First-principles data

orthorhombic SnSi2Ge3 (Imm2, orthorhombic); PBE; lowest optical phonon at the zone centre (negative if imaginary) 64.40 cm⁻¹
tetragonal intermetallic YVAl6 (I4mm, tetragonal); PET-OMat-S (machine-learned potential); lowest optical phonon at the zone centre (negative if imaginary) 123.4 cm⁻¹
monoclinic intermetallic CoAg2Cu (C2/m, monoclinic); EAM (force field); lowest optical phonon at the zone centre (negative if imaginary) 92.86 cm⁻¹
monoclinic intermetallic AuCu3Sn4 (C2/m, monoclinic); PET-OMat-S (machine-learned potential); lowest optical phonon at the zone centre (negative if imaginary) 51.46 cm⁻¹